- Rb3PbSb3 (space group Cm): r2SCAN+rVV10 density 4.79 g/cm³, energy above competing phases 28 meV/atom, cohesive energy 2.47 eV/atom, states at Fermi level 0.03 per eV per atom
- cesium tantalum selenide CsTaSe5 (space group #20), no spin: r2SCAN+rVV10 density 4.27 g/cm³, cohesive energy 3.93 eV/atom
- Ni5Ga6 intermetallic (space group #123): DFT-r2SCAN density 8.46 g/cm³, energy above competing phases 49 meV/atom, cohesive energy 4.03 eV/atom, states at Fermi level 0.37 per eV per atom
- NiTeO3·H2O (space group Cmc21): r2SCAN+U density 3.98 g/cm³, energy above competing phases 18 meV/atom
- silver zirconium fluoride Ag7ZrF15 (space group #8): DFT-r2SCAN density 5.72 g/cm³, energy above competing phases 17 meV/atom, cohesive energy 3.57 eV/atom
- PtCu2Te2I2 (space group #164): r2SCAN+rVV10 density 7.39 g/cm³, cohesive energy 3.45 eV/atom
- cristobalite-type aluminum orthophosphate (space group #82): DFT-PBE density 2.10 g/cm³, cohesive energy 5.86 eV/atom; vs expt.: AlPO4 (phase not stated): density = 2.56 g/cm³ (296 K)
- copper niobium oxide CuNbO3 (space group #12): DFT-r2SCAN density 4.93 g/cm³, energy above competing phases 28 meV/atom, cohesive energy 5.91 eV/atom
- fluorite-type copper dialuminide: DFT-r2SCAN density 4.14 g/cm³, energy above competing phases -51 meV/atom, cohesive energy 3.90 eV/atom, states at Fermi level 0.27 per eV per atom; vs expt.: CuAl2 (θ, I4/mcm): density = 4.36 g/cm³
- MoRuSi (space group Pnma): DFT-r2SCAN density 8.94 g/cm³, energy above competing phases 55 meV/atom, cohesive energy 5.93 eV/atom, states at Fermi level 0.50 per eV per atom
- LiNbO3-type magnesium metagermanate: DFT-r2SCAN density 5.09 g/cm³, energy above competing phases 79 meV/atom, cohesive energy 5.09 eV/atom; vs expt.: MgGeO3 (ilmenite, R-3): density = 4.97 g/cm³
- titanium iron silicide TiFeSi (space group #62): DFT-r2SCAN density 5.44 g/cm³, energy above competing phases -33 meV/atom, cohesive energy 5.32 eV/atom, states at Fermi level 0.25 per eV per atom; vs expt.: TiFeSi (ordered Fe2P-type superstructure, orthorhombic, Ima2): density = 5.51 g/cm³ (X-ray density)
- PdCl2 (space group P21/c): r2SCAN+rVV10 density 4.32 g/cm³, energy above competing phases 23 meV/atom, cohesive energy 3.05 eV/atom; vs expt.: PdCl2 (orthorhombic, Pnnm): density = 4 g/cm³ (291 K); PdCl2 (phase not stated): cohesive energy = 2.83 eV per atom (heats of formation)
- sodium nickel palladium fluoride Na2NiPdF6 (space group #7): r2SCAN+U density 4.26 g/cm³, energy above competing phases 26 meV/atom
- FeGeAs2 (space group #122): DFT-r2SCAN density 5.21 g/cm³
- NbNiBe intermetallic (space group #62), no spin: DFT-r2SCAN density 7.44 g/cm³, cohesive energy 5.26 eV/atom, states at Fermi level 0.766 per eV per atom
- ferrous sulfide (space group #136): DFT-r2SCAN density 3.87 g/cm³, cohesive energy 4.31 eV/atom, states at Fermi level 0.734 per eV per atom; vs expt.: FeS (phase not stated): cohesive energy = 792 kJ/mol (heats of formation); FeS (troilite, P-62c): density = 4.84 g/cm³
- calcium manganese fluoride CaMnF3 (space group #221): r2SCAN+U density 2.94 g/cm³, energy above competing phases 601 meV/atom
- CrGeO4 (space group C2/m): r2SCAN+U density 5.52 g/cm³, energy above competing phases 32 meV/atom, states at Fermi level 0.02 per eV per atom
- K2HgSn intermetallic (space group #63): DFT-r2SCAN density 4.39 g/cm³, energy above competing phases -11 meV/atom, cohesive energy 1.69 eV/atom
- Na2TlInF6 (space group Pc): DFT-r2SCAN density 5.32 g/cm³, energy above competing phases 23 meV/atom, cohesive energy 3.92 eV/atom
- YPt3 intermetallic (space group #194): DFT-PBE density 15.77 g/cm³, energy above competing phases 54 meV/atom, cohesive energy 6.13 eV/atom, states at Fermi level 0.96 per eV per atom
- Pt3TeBr4Cl2 (space group #6): rev-vdW-DF2 density 6.61 g/cm³, energy above competing phases 83 meV/atom
- Ba2CaAl3Si3 (space group P-62m): DFT-r2SCAN density 3.37 g/cm³, energy above competing phases 31 meV/atom, cohesive energy 3.87 eV/atom, states at Fermi level 0.46 per eV per atom